According to PBEsol, Cl4 Cs2 I2 Sn1 in I4/mmm has an electron effective mass of 0.38 electron masses.
According to PBEsol, Cd1 In1 Na1 S4 Zn1 in Cm has an electron effective mass of 0.17 electron masses.
According to AK13, Al1 Ga2 Li3 O6 in C2/m has an electron effective mass of 0.59 electron masses.
At the r2SCAN level, Pb6 S1 Se5 in C2/m (remark: doubtful) shows an electron effective mass of 0.15 electron masses.
According to r²SCAN+D4+SOC, As2 Hg1 K2 Na2 in R3̄m has an electron effective mass of 0.27 electron masses.
At the HSE12 level, As2 Cu1 Mn2 O8 in P1̄ (remark: doubtful) shows an electron effective mass of 4.98 electron masses.
At the WC level, Ca1 Cu2 Ge1 Se4 in I4̄2m shows an electron effective mass of 0.11 electron masses.
According to PBEsol, AgInTeS in I212121 (remark: doubtful: the gap is so narrow that the bands may be inverted) has an electron effective mass of 0.04 electron masses.
At the HISS level, a sheet of InSbTe3 in Pnma (3 layers) shows an electron effective mass of 0.34 electron masses.
According to rev-vdW-DF2, a sheet of ZrSnTe4 in Cmc21 (2 layers) has an electron effective mass of 0.37 electron masses.
At the PBEsol+D3(BJ) level, K2CdGeSeS3 in Cm (remark: doubtful) shows an electron effective mass of 0.55 electron masses.
At the PBEsol+U level, Ag1 Cl6 Co1 Rb2 in P3̄m1 (remark: doubtful) shows an electron effective mass of 2.09 electron masses.
At the r2SCAN level, ordered CsK₀.₂₅Rb₀.₇₅HgTe in P222 (remark: doubtful) shows an electron effective mass of 0.53 electron masses.
At the r2SCAN level, ordered CdAs₀.₇₅P₁.₂₅ in P1 shows an electron effective mass of 0.53 electron masses.
At the PBEsol level, Mg3ZnGe2O8 in R-3m shows an electron effective mass of 0.29 electron masses.
According to optB88-vdW, Br4 Cl2 Re1 Tl2 in C2/m (remark: not the ground state) has an electron effective mass of 1.09 electron masses.
According to r2SCAN, Bi1 Nb1 O4 in Cmc2₁ (remark: doubtful) has an electron effective mass of 1.03 electron masses.
At the r²SCAN+SOC level, ordered Cs₀.₅Rb₀.₅HCl₂ in I422 shows an electron effective mass of 0.44 electron masses.
At the r²SCAN+D3(BJ) level, a 2D sheet of O3 Te1 in C2/m (2-layer) shows an electron effective mass of 0.45 electron masses.
According to r²SCAN+SOC, La1 Li2 Na1 P2 in P3̄m1 has an electron effective mass of 0.48 electron masses.
At the r2SCAN level, O6 Sc2 Sn1 Sr1 in R3 shows an electron effective mass of 0.64 electron masses.
At the HISS level, InAl2P2As in I-4m2 shows an electron effective mass of 0.32 electron masses.
According to r2SCAN, ordered Ge₁.₅Si₁.₅N₄ in Cc has an electron effective mass of 0.37 electron masses.
At the PBEsol level, Fr3K2AgP2 in R-3m shows an electron effective mass of 0.16 electron masses.
According to PBEsol, Cl4 Hg1 K2 in C2/m has an electron effective mass of 0.45 electron masses.
At the PBEsol level, As4 Co3 P4 Rh1 in P1 shows an electron effective mass of 0.81 electron masses.
According to rMS-RPBEl, ZrHf2Se6 in P-31m has an electron effective mass of 0.47 electron masses.
At the PBEsol level, Bi1 Br2 Ca8 Sb1 Te4 in C222 (remark: doubtful) shows an electron effective mass of 0.27 electron masses.
At the PBEsol level, Bi1 Br5 Cd1 Cl1 Rb1 in P1 (remark: doubtful) shows an electron effective mass of 0.85 electron masses.
At the r²SCAN+D4 level, MgAg2SiTe2S2 in C2 shows an electron effective mass of 0.20 electron masses.
According to PBEsol, As4 Ga2 Mg1 Sn1 in I4̄2m has an electron effective mass of 0.03 electron masses.
According to HSE06, a sheet of gamma-PdCl2 in P21/c (1 layer) has an electron effective mass of 1.00 electron masses.